First-principles data

Pt(111)/a-SiO2/Pt(111) stack by LAK (remark: one small model of the interface; run without spin) => number of Bader electrons gained by the electrode per interface area 0.06 per nm²
stack of monoclinic HfO2(010) between TiN(001) electrodes with 3.7 more O per nm² by PBEsol (remark: one small model of the interface) => number of Bader electrons gained by the electrode per interface area -4.13 per nm²
Ru(0001)/a-HfO2/Ru(0001) stack by r²SCAN (remark: one small model of the interface) => number of Bader electrons gained by the electrode per interface area -0.31 per nm²
amorphous Al2O3 layer between TaN(001) electrodes by LAK (remark: one small model of the interface) => number of Bader electrons gained by the electrode per interface area -0.49 per nm²
a stack of monoclinic HfO2(010) between W(110) electrodes by PBEsol (remark: one small model of the interface) => number of Bader electrons gained by the electrode per interface area -1.76 per nm²
a stack of amorphous SiO2 between W(110) electrodes with 1.8 more O per nm² by PBEsol (remark: one small model of the interface) => number of Bader electrons gained by the electrode per interface area -4.72 per nm²
stack of orthorhombic Hf0.5Zr0.5O2 between W(001) electrodes with 6.0 more O per nm² by PBEsol (remark: one small model of the interface) => number of Bader electrons gained by the electrode per interface area -7.01 per nm²